First-principles data

| Crystal | Symmetry | System | Method | Result |
|---|---|---|---|---|
| TlSbO2 | Pbcm | gap: HSE06, wavelength: 248, period: 100, width: 30, height: 150 | Meep, on PBEsol with the gap of HSE06 | extinction ratio of the wire-grid polariser at a wavelength of 248 nm 39.7 dB; pass-axis transmittance of the wire grid at 248 nm 42 % |
| B$_{6}$Ba$_{2}$Ir$_{3}$Os$_{3}$Sr | #67 | (100) face | r2SCAN meta-GGA | surface energy γ 0.8 J/m^2 |
| MgNiO$_{9}$P$_{2}$Ti | #62 | (010) face | r2SCAN+U | surface energy γ 1.1 J/m^2 |
| Be$_{2}$N$_{3}$P | #36 | (010) face | r2SCAN+rVV10 | surface energy γ 2.2 J/m^2 |